Calculations on a neutral interstitial B atom in Zr10Ga6C (No. 162) (supercell size: 34 atoms, reference: pure elements) with SevenNet-0 (machine-learned potential) yield an energy of formation of -0.95 eV.
Calculations on a neutral Cu-on-Zn antisite (site 1 of 3) in TaCu4Zn5 (No. 123) (supercell size: 40 atoms, reference: pure elements) with PBEsol yield an energy of formation of 0.15 eV.